| compound | system | functional | remark | ¹⁷O isotropic hfcc [MHz] | ¹⁷O hyperfine coupling Axx (smallest-magnitude principal value) [MHz] | principal ¹⁷O hyperfine coupling constant of intermediate magnitude [MHz] | largest-magnitude ¹⁷O A-tensor principal component [MHz] |
|---|---|---|---|---|---|---|---|
| amorphous In-Ga-Zn oxide (In:Ga:Zn = 4:1:1) | O atom (neighbours Zn at 1.97 Å (which has 4 O), In at 2.09 Å (5 O), In at 2.09 Å (3 O); 3.5 Å from the defect) at an O vacancy with one H 4.2 Å away (charge 0; as H on metal; the missing O was bonded to 1 In and 2 Ga; the metals nearest to the vacant site are In at 1.9 Å, Zn at 2.0 Å, In at 2.4 Å, In at 2.5 Å and Ga at 3.4 Å) | LAK on r²SCAN geometries | not checked against measurements; a learned potential made the glass; the structure isn't a minimum in HSE06; this form is never the stable one in HSE06 | -37.3 | -25.3 | -25.9 | -60.6 |
| a-In–Ga–Zn–O with cation ratio In:Ga:Zn = 5:1:6 | O atom (neighbours Zn at 1.90 Å (which has 3 O), Zn at 2.00 Å (4 O), In at 2.05 Å (4 O); 2.77 Å from the defect) at an O vacancy with one H 2.7 Å away (charge 0; as H on metal; the missing O was bonded to 1 In and 3 Zn; the metals nearest to the vacant site are Zn at 1.9 Å, Zn at 2.0 Å, In at 2.2 Å, Zn at 2.2 Å and Zn at 3.1 Å) | HSE06 on r²SCAN geometries | not checked against measurements; a learned potential made the glass; it may ionize in a larger cell; this form is never the stable one in HSE06 | -63.8 | -59.6 | -60.4 | -71.6 |